With r2SCAN ΔSCF on r2SCAN+rVV10 geometries, we obtain for a surface Zn atom (bonded to H and 3 O; 1.4 Å below the adsorbate-free surface's top heavy atom) beside reacted SiH3(NiPr2) (split into C6H16NSi (on Ga and O) and H (on Zn)) on bare, unpassivated amorphous InGaZnO4 (coverage 0.86 per nm²) (remark: its lab check passed, but had no case like this; one small patch, and a learned potential made the glass; other products may be lower) a Zn 2p3/2 chemical shift referenced to the substrate's own Zn 2p3/2 line of -0.22 eV, an initial-state term of ΔEB(Zn 2p3/2) relative to the substrate line of -0.02 eV and a screening component of the substrate-referenced zinc 2p3/2 binding-energy shift of -0.20 eV.